Compound	Symmetry	Case	measured	Functional	Remark	net spin moment [μ_B/atom]
In2MnPbTe4	I-42m, #121	-	-	HSE03	-	0.00
MnPbSTe	R3m, #160	-	-	GGA-PBEsol	not the ground state	1.25
Sr2ZnOsO6	Fm-3m, #225	-	-	GGA-PBEsol	-	0.20
MgCoO2	Pmc21	-2.25% biaxial strain in the (001) plane	-	revPBE	-	0.00
RhCo	Pm-3m, #221	-	-	GGA-PBEsol	-	1.54
AgCoVF6	Cmm2	-	-	PBE+U	-	0.00
MnPS3	C2/m	+3% biaxial strain in the (001) plane, other dimensions held	-	LDA	-	0.00
CoAl	R-3m, #166	+2% biaxial strain parallel to (0001)	-	GGA-PBEsol	-	0.31
CoPtPdZn	Pmm2	+2% biaxial strain in the (100) plane	-	GGA-PBEsol	-	0.59
Ni3Fe	R-3m, #166	at 12 gigapascals	Ni3Fe (Cu3Au type, Pm-3m) at ambient pressure: saturation moment per atom 1.2 μB (ordered, approximate)	WC	-	1.06
Fe5Rh4Ir	P4/m, #83	-	-	AM05	-	2.12
FeSe	F-43m	-	-	rev-vdW-DF2	not the ground state	0.31